Within r2SCAN, the Fe_Al defect in ordered Ga₀.₁₂₅Al₀.₈₇₅N in No. 8 (atomically ordered alloy, substitution at the 2a Wyckoff site, 4 neighbouring N atoms, average site–N distance 1.90 Å) is found to have a unpaired electrons (charge +2) of 3, a unpaired electrons (charge +1) of 4, a unpaired electrons (charge 0) of 5, a unpaired electrons (charge -1) of 4, a local moment on the Fe atom (charge +2, in its PAW sphere) of 2.70 μB and a local moment on the Fe atom (charge +1, in its PAW sphere) of 3.38 μB.
The Co_Al defect in alpha-Al₂O₃ was studied in r2SCAN, where its unpaired electrons (charge +2) equals 2, its unpaired electrons (charge +1) equals 1, its unpaired electrons (charge 0) equals 0.0, its unpaired electrons (charge -1) equals 3, its unpaired electrons (charge -2) equals 2 and its local moment on the Co atom (charge +2, in its PAW sphere) equals 1.25 μB.
Within r2SCAN+rVV10, the Bi_S defect in 2H-S₂W is found to have a unpaired electrons (charge 0) of 1, a unpaired electrons (charge -1) of 0.0 and a local moment on the Bi atom (charge 0, in its PAW sphere) of 0.22 μB.
Within r2SCAN, the Pᵢ defect in beta-N₄Si₃ (remark: the spin is unsure; a lower state may be missing) is found to have a unpaired electrons (charge +2) of 1, a unpaired electrons (charge +1) of 2, a unpaired electrons (charge 0) of 1, a unpaired electrons (charge -1) of 0.0, a unpaired electrons (charge -3) of 0.0 and a local moment on the P atom (charge +2, in its PAW sphere) of 0.37 μB.
The Alᵢ defect in zinc blende BP was studied in r2SCAN (remark: a lower state may be missing; the spin is unsure), where its unpaired electrons (charge +3) equals 0.0, its unpaired electrons (charge +2) equals 1, its unpaired electrons (charge +1) equals 0.0, its unpaired electrons (charge 0) equals 1, its local moment on the Al atom (charge +2, in its PAW sphere) equals 0.06 μB and its local moment on the Al atom (charge 0, in its PAW sphere) equals 0.04 μB.
Within r2SCAN, the W_Al defect in Al₃N₄Y in No. 8 (atomically ordered alloy, substitution at the 2a Wyckoff site, 4 neighbouring N atoms, average site–N distance 1.96 Å) (remark: the spin is unsure) is found to have a unpaired electrons (charge +3) of 0.0, a unpaired electrons (charge +2) of 1, a unpaired electrons (charge 0) of 1, a unpaired electrons (charge -1) of 2, a local moment on the W atom (charge +2, in its PAW sphere) of 0.43 μB and a local moment on the W atom (charge 0, in its PAW sphere) of 0.66 μB.
The Be_Mg defect in MgO was studied in r2SCAN, where its unpaired electrons (charge +1) equals 1 and its unpaired electrons (charge 0) equals 0.0.
Within r2SCAN, the Ge_Ga defect in CuAu-ordered Ga₀.₅Al₀.₅As (ordered alloy) is found to have a unpaired electrons (charge +1) of 0.0 and a unpaired electrons (charge 0) of 1.
The Hf_B defect in h-BN in No. 194 was studied in r2SCAN+rVV10 (remark: the spin is unsure), where its unpaired electrons (charge +1) equals 0.0, its unpaired electrons (charge 0) equals 1, its unpaired electrons (charge -1) equals 2, its local moment on the Hf atom (charge 0, in its PAW sphere) equals 0.32 μB and its local moment on the Hf atom (charge -1, in its PAW sphere) equals 0.63 μB.
Cr on C's site in 3C-SiC in F-43m was studied in r2SCAN, where its unpaired electrons (charge +3) equals 1, its unpaired electrons (charge +2) equals 2, its unpaired electrons (charge +1) equals 3, its unpaired electrons (charge 0) equals 2, its local moment on the Cr atom (charge +3, in its PAW sphere) equals 0.81 μB and its local moment on the Cr atom (charge +2, in its PAW sphere) equals 1.47 μB.
The Sr_In defect in AsIn was studied in r2SCAN+rVV10, where its unpaired electrons (charge 0) equals 1, its unpaired electrons (charge -1) equals 0.0 and its local moment on the Sr atom (charge 0, in its PAW sphere) equals 0.04 μB.
Within r2SCAN, the Sc_Ta defect in B-O₅Ta₂ is found to have a unpaired electrons (charge 0) of 0.0, a unpaired electrons (charge -1) of 1, a unpaired electrons (charge -2) of 0.0 and a local moment on the Sc atom (charge -1, in its PAW sphere) of -0.01 μB.